Computed values

| crystal | case | theory | remark | layer-resolved mean bond-vector change on doping, cation layer 1 from either surface, face-averaged [Å] | layer-resolved mean bond-vector change on doping, cation layer 2 from either surface, face-averaged [Å] | layer-resolved mean bond-vector change on doping, cation layer 3 from either surface, face-averaged [Å] |
|---|---|---|---|---|---|---|
| free-standing (100) nanosheet of β-Ga₂O₃ (C2/m) containing 6 layers of cations | indexed on a 12.2 × 3.0 × 5.8 Å cell, 2×1 cell, bare, doped with 1 Mg for Ga and 1 interstitial H per 35 Å² cell, dopants in the middle layers | r²SCAN+rVV10 | not checked against measurements | 0.01 | 0.03 | 0.09 |